Simulation summary

r²SCAN run on tetragonal Mn3Pd (P4/mmm) finished: theoretical band-gap energy = 0.00 eV
r²SCAN run on orthorhombic manganese disilicide (MnSi2) (Cmce) finished: theoretical band-gap energy = 0.00 eV
r2SCAN+rVV10 run on triclinic AuTaSbS5 (P-1) finished: theoretical band-gap energy = 0.44 eV
r2SCAN+U run on monoclinic Mn(SO4)F (C2/c) finished: theoretical band-gap energy = 1.33 eV
HSE run on monoclinic Si3PCl (P2_1/m) finished: theoretical band-gap energy = 1.80 eV
HSE run on tetragonal Cu3NbTe4 (P-42m) finished: theoretical band-gap energy = 1.20 eV
r2SCANh run on trigonal Mg3Mo2H18 (P-3) finished: theoretical band-gap energy = 4.97 eV
r²SCAN run on monoclinic Na2Mg3F8 (C2/m) finished: theoretical band-gap energy = 7.62 eV
r²SCAN run on tetragonal Mn2Rh2C (P4/mmm) finished: theoretical band-gap energy = 0.00 eV
HSE run on orthorhombic Cd2Au2S3 (F222) finished: theoretical band-gap energy = 0.85 eV
r2SCAN+rVV10 run on orthorhombic NaTaWN4 (Pnma) finished: theoretical band-gap energy = 1.45 eV
HSE run on CuGeTe2 (I-42d) finished: theoretical band-gap energy = 0.00 eV